First-principles data

Calculations on Cu7Sn3 [C2/m] (+3% uniaxial strain parallel to [001]) with DFT-HSE06 yield an electronic DOS in a window of about ±0.2 eV centered on the Fermi energy of 0.241 states/eV per atom.

Calculations on Co2Ni3Pt5Si5 [R3m] with DFT-r2SCAN yield a length of lattice vector a of 3.745 angstrom, a unit cell dimension c of 52.70 angstrom, a mass density of 10.97 g/cm³ and an average nearest-neighbor distance of 2.381 angstrom.